Computed values

r²SCAN+rVV10 gives trigonal KInBiH (P3m1) an effective mass of electrons of 0.04 m₀.
PBEsol gives tetragonal La2MnZnAs2O2 (P-4m2) an effective mass of electrons of 0.67 m₀.
rev-vdW-DF2 gives monoclinic ScBr2I (C2/m) ((001) biaxial strain, ε_∥ = +2.4%, ε_⊥ = 0) (remark: doubtful) an effective mass of electrons of 1.40 m₀.
PBEsol gives Rb3Cs3Cd6AsP5 (P31m) (remark: doubtful: the gap is so narrow that the bands may be inverted) an effective mass of electrons of 0.03 m₀.
r²SCAN+D3(BJ) gives monoclinic benzene (C6H6) (P21/c) (under 1.5 GPa) an effective mass of electrons of 1.18 m₀.
HSE06 predicts that Cs2MgSnS4 (I-42m) has an effective mass of electrons of 0.39 m₀.
HSE06 predicts that tetragonal SrMoS4 (I41/amd) has an effective mass of electrons of 0.59 m₀.
r2SCAN gives monoclinic HfSn3O8 (P2) (under 6 GPa) an effective mass of electrons of 0.31 m₀.
r²SCAN+D3(BJ) predicts that monoclinic Hf4ZrS10 (C2/m) (+1.5% [010]/[001] shear strain) (remark: doubtful) has an effective mass of electrons of 0.65 m₀.
HSE06 predicts that monoclinic Pb2SnZnS4 (Pm) (under 2 GPa) has an effective mass of electrons of 0.47 m₀.
HSE06 gives a 2D form of MgCl2 (ε_biax = +0.5% in plane) an effective mass of electrons of 0.40 m₀.
rVV10 gives monoclinic Al2Se5 (C2/m) (under 1.5 GPa) an effective mass of electrons of 0.22 m₀.